At the DFT (LDA) level, Nb2WMoS8 in #25 (+3% strain applied along the [100] axis) (remark: doubtful) shows a density of states within about 0.4 eV of the Fermi level of 0.441 states/eV per atom.
At the DFT-PBEsol level, IrNi5Cu2Al8 in #65 shows a density of states within about 0.4 eV of the Fermi level of 0.358 states/eV per atom.
According to DFT (LDA), IrCo3Si8 in Cmmm has a density of states within about 0.4 eV of the Fermi level of 0.323 states/eV per atom.
According to DFT (r2SCAN), HfTi7Si7Ge in #6 (+1.5% equibiaxial strain in (001)) has a density of states within about 0.4 eV of the Fermi level of 0.383 states/eV per atom, an energy relative to the unstrained cell of 6.475 meV/atom and a mean in-plane stress, positive in tension of 4.546 GPa.
At the DFT-PBE level, Hf2NbTiO8 in P-42m (+1.6% uniaxial strain along [001]) (remark: doubtful) shows a density of states within about 0.4 eV of the Fermi level of 0.203 states/eV per atom and a spin polarisation near the Fermi level of 48.68 %.
At the rev-vdW-DF2 level, W2Mo2SeTe7 in Pm (+2% biaxial strain in the (001) plane) shows a density of states within about 0.4 eV of the Fermi level of 0.334 states/eV per atom.
At the DFT (r2SCAN) level, Pd3NiSi8 in #65 shows a density of states within about 0.4 eV of the Fermi level of 0.282 states/eV per atom.
According to PBE+D3(BJ), W3VS4Te4 in #6 has a density of states within about 0.4 eV of the Fermi level of 0.371 states/eV per atom.
At the DFT-PBE level, Ti4Hf4CN7 in #38 (5 GPa) shows a density of states within about 0.4 eV of the Fermi level of 0.327 states/eV per atom.
At the optB88-vdW level, WMo2ReSe8 in #25 (-1% equibiaxial strain in (010)) shows a density of states within about 0.4 eV of the Fermi level of 0.226 states/eV per atom, an energy relative to the unstrained cell of 2.165 meV/atom and a mean in-plane stress, positive in tension of -1.775 GPa.
According to DFT-PBEsol, Hf3Al3C5 in P63/mmc (-0.5% biaxial strain in the (0001) plane) has a density of states within about 0.4 eV of the Fermi level of 0.082 states/eV per atom, an energy relative to the unstrained cell of 0.968 meV/atom and a mean in-plane stress, positive in tension of -2.647 GPa.
According to SCAN, Nb3CN2 in Pmmn has a density of states within about 0.4 eV of the Fermi level of 0.451 states/eV per atom.
At the DFT (r2SCAN) level, IrAl5 in #167 (cell parameters taken from CoAl5) shows a density of states within about 0.4 eV of the Fermi level of 0.385 states/eV per atom.
According to rSCAN, ordered Sn0.5Ge0.5 in #51 has a density of states within about 0.4 eV of the Fermi level of 0.089 states/eV per atom.
According to RPBE, TiTaNbAl9 in Fmm2 has a density of states within about 0.4 eV of the Fermi level of 0.273 states/eV per atom.
According to DFT-PBE, In3Na5O4 in I4/mmm has a density of states within about 0.4 eV of the Fermi level of 0.360 states/eV per atom.
At the rev-vdW-DF2 level, In5GaNAs5 in P3m1 shows a density of states within about 0.4 eV of the Fermi level of 0.117 states/eV per atom.
According to DFT-PBEsol, beta-tantalum metal in #136 has a density of states within about 0.4 eV of the Fermi level of 0.874 states/eV per atom.
According to DFT (r2SCAN), Ta2NbV3N6 in #174 ((0001) plane strained biaxially by +3%, remaining dimensions unchanged) (remark: doubtful: the average over energy may be far from the value at the Fermi level itself, and can even change the other way) has a density of states within about 0.4 eV of the Fermi level of 0.226 states/eV per atom.
According to MS2, InB5P2Sb4 in P3m1 has a density of states within about 0.4 eV of the Fermi level of 0.068 states/eV per atom.
At the rev-vdW-DF2 level, NbWSe4 in #164 shows a density of states within about 0.4 eV of the Fermi level of 0.390 states/eV per atom.
According to DFT (LDA), TiMo4Cr3N8 in #156 has a density of states within about 0.4 eV of the Fermi level of 0.559 states/eV per atom.
At the DFT-PBEsol level, Co3NiSi8 in I4/mmm (+2.25% biaxial strain in the (001) plane) shows a density of states within about 0.4 eV of the Fermi level of 0.272 states/eV per atom, an energy relative to the unstrained cell of 8.725 meV/atom and a mean in-plane stress, positive in tension of 5.109 GPa.
According to DFT (LDA), Nb5ZrN6 in P-3m1 (on the lattice of Hf5ZrN6) has a density of states within about 0.4 eV of the Fermi level of 0.503 states/eV per atom.
At the vdW-DF2 level, ZrTaNb4N6 in #12 (+2% equibiaxial strain in (100)) shows a density of states within about 0.4 eV of the Fermi level of 0.327 states/eV per atom.
At the DFT-PBEsol level, YNi4B in #191 ((10-10) plane strained biaxially by +3.6%, remaining dimensions unchanged) shows a density of states within about 0.4 eV of the Fermi level of 0.651 states/eV per atom, an energy relative to the unstrained cell of 36.10 meV/atom and a mean in-plane stress, positive in tension of 12.67 GPa.
At the DFT-PBEsol level, cadmium osmate in #227 (uniaxially strained by -3% along [111], zero transverse strain) shows a density of states within about 0.4 eV of the Fermi level of 0.556 states/eV per atom, an energy relative to the unstrained cell of 11.71 meV/atom and a uniaxial stress, positive in tension of -10.04 GPa.
At the DFT (r2SCAN) level, Hf3NbFe8 in #156 (ferromagnetically ordered) shows a density of states within about 0.4 eV of the Fermi level of 0.611 states/eV per atom, a spin polarisation near the Fermi level of 9.36 % and a largest spin moment on one atom of 2.538 μB.
At the PW91 level, IrMnS4 in P21/c (remark: doubtful) shows a density of states within about 0.4 eV of the Fermi level of 0.155 states/eV per atom.
According to DFT-PBE, Ti2TaWCo8 in #160 (+2% equibiaxial strain in (0001)) has a density of states within about 0.4 eV of the Fermi level of 1.565 states/eV per atom, a spin polarisation near the Fermi level of -13.62 %, a largest spin moment on one atom of 0.778 μB and a mean in-plane stress, positive in tension of 7.814 GPa.
At the DFT (LDA) level, TaSiC2 in #156 shows a density of states within about 0.4 eV of the Fermi level of 0.305 states/eV per atom.
At the r2SCAN+D3(BJ) level, TaNbW2Se8 in #187 (-1% strain applied along the [11-20] axis) shows a density of states within about 0.4 eV of the Fermi level of 0.353 states/eV per atom, an energy relative to the unstrained cell of 1.200 meV/atom and a uniaxial stress, positive in tension of -1.727 GPa.